Zr2IrPt (Amm2) | r²SCAN | ε″ (interband, 3 eV) 17 | ε″ (interband, 5 eV) 12